First-principles data

Mn3NbPd12 (P4/mmm); SevenNet-0 (machine-learned potential); polycrystalline shear modulus in the Voigt-Reuss-Hill approximation 39.19 GPa; aggregate Young's modulus Y (VRH) 106.2 GPa; elastic stiffness coefficient c11 154.6 GPa; elastic stiffness coefficient c12 111.0 GPa; elastic stiffness coefficient c13 107.1 GPa; elastic stiffness coefficient c33 142.9 GPa